Calculated properties

| formula | space group | system | experimental value | theory | formation energy [eV per atom] |
|---|---|---|---|---|---|
| B$_{6}$C | R$\bar{3}$m | - | - | r2SCAN | -0.04 |
| Y2ZrN3 | I4/mmm | - | - | r2SCAN | -1.94 |
| Sc2O2S | P63/mmc | - | formation enthalpy -1828 kJ/mol (hexagonal, 298 K) | HSE06 | -3.23 |
| Tl$_{3}$NdS$_{3}$ | P2$_{1}$/m | - | - | r2SCAN+rVV10 | -1.14 |
| BiAuO$_{2}$ | P2$_{1}$/m | - | - | r2SCAN | -0.82 |
| Sc$_{4}$NiAl | F$\bar{4}$3m | - | - | r2SCAN | -0.37 |
| weberite-type Na$_{2}$NiCrF$_{7}$ | - | - | - | HSE06 | -2.87 |
| Al$_{31}$S | P4mm | nonmagnetic calculation | - | r2SCAN | 0.02 |
| Cs24Cr7O25(SO3) | P1 | - | - | HSE06 | -1.68 |
| Mg$_{7}$NiO$_{8}$ | Fm$\bar{3}$m | - | - | r2SCAN | -2.75 |
| BaHg$_{2}$Bi | Fm$\bar{3}$m | - | - | r2SCAN+rVV10 | -0.58 |
| Cu3Au-type PdCu$_{3}$ | - | - | - | r2SCAN+rVV10 | -0.10 |
| MnP-type RhSi | - | - | RhSi (P213): formation enthalpy -122.17 kJ/mol, or -0.63312 eV/atom | r2SCAN | -0.85 |
| Zn$_{8}$NiTa$_{15}$N$_{32}$ | C2 | - | - | r2SCANh | -0.89 |
| Ti6Ni16Ge7 | Fm-3m | - | - | LDA | -0.56 |
| Zn$_{16}$Se$_{15}$I | Cm | - | - | r2SCANh | -0.81 |